Simulation summary

DFT-HSE06 run on rocksalt LiBr finished: zone-center TO phonon frequency = 143 cm^-1 [expt.: zone-centre TO phonon 170.9 cm⁻¹ (300 K)]
PBE0 run on cubic YbTe (ytterbium telluride) in Fm-3m finished: zone-center TO phonon frequency = 103 cm^-1 [expt.: zone-centre TO phonon 98 cm⁻¹ (IR)]
BLYP run on calcite-type FeBO3 (remark: the highest polar mode's) finished: zone-center TO phonon frequency = 1123 cm^-1
PBE0 run on perovskite YTiO3 in Pnma (remark: the highest polar mode's) finished: zone-center TO phonon frequency = 561 cm^-1
BEEF-vdW run on cubic perovskite BaZrO3 (remark: the highest polar mode's) finished: zone-center TO phonon frequency = 467 cm^-1
PBEsol+U, on the crystal relaxed again in that run on tetragonal spinel Mn3O4 (remark: the highest polar mode's) finished: zone-center TO phonon frequency = 593 cm^-1
LDA+U run on NaCl-type TmTe, explicit 4f valence electrons finished: zone-center TO phonon frequency = 117 cm^-1 [expt.: zone-centre TO phonon 115 cm⁻¹ (IR reflectivity)]
BEEF-vdW run on alpha-CsCl in Pm-3m finished: zone-center TO phonon frequency = 69.5 cm^-1 [expt.: zone-centre TO phonon 100.9 cm⁻¹]
r2SCAN0 run on rhombohedral RbClO3 in R3m (remark: the highest polar mode's) finished: zone-center TO phonon frequency = 1021 cm^-1
HSE06+D3 run on hübnerite (MnWO4) (remark: D3 may have made this false; the highest polar mode's) finished: zone-center TO phonon frequency = 887 cm^-1
PBE+D3 run on LiYF4 in I41/a (remark: the highest polar mode's) finished: zone-center TO phonon frequency = 434 cm^-1
PBE0 run on MgO in Fm-3m finished: zone-center TO phonon frequency = 393 cm^-1 [expt.: zone-centre TO phonon 408 cm⁻¹]
DFT-r2SCAN run on scheelite SrWO4 in I41/a (remark: the highest polar mode's) finished: zone-center TO phonon frequency = 818 cm^-1
RPBE run on perovskite RbCoF3 (remark: the highest polar mode's) finished: zone-center TO phonon frequency = 279 cm^-1
revPBE+D3 run on monoclinic ZrS3 (zirconium sulfide) in P21/m (remark: the highest polar mode's) finished: zone-center TO phonon frequency = 507 cm^-1
revPBE+D3 run on zircon-type ScPO4 in I41/amd (remark: the highest polar mode's) finished: zone-center TO phonon frequency = 1043 cm^-1